First-principles data

Crystal; System; Method; Remark; ¹¹⁵In NMR quadrupolar coupling parameter C_Q [MHz]
a-InGaZnO4 (cooling rate 3 K/ps); In atom (bonded to 6 O at 2.07 to 2.29 Å), defect-free, quenched sample 3; HSE06 on r2SCAN geometries; "such values missed their lab check, which had only other elements; a learned potential made the glass"; 211